DFT results

- Al$_5$GaInSb$_7$ in R3m: r²SCAN a-axis length 4.400 angstrom, c lattice constant 75.52 angstrom, crystallographic density D$_x$ 4.609 g cm⁻³, average nearest-neighbor distance ⟨d$_{NN}$⟩ 2.679 angstrom
- magnesium acetylide in P4$_2$/mnm: PET-OMat-S (machine-learned potential) mean atomic volume 12.9 Å³ per atom
- Cd5S3Te2 in Imm2, +1.5% biaxial strain in the (010) plane: HSE06 (remark: doubtful: two programs disagree under PBEsol) elastic strain energy 3.209 meV/atom
- cubic LaTiO3 in Pm-3m, at 8 GPa: PBEsol density of states N(E) averaged over approximately E$_F$ ± 0.2 eV 0.374 states/eV per atom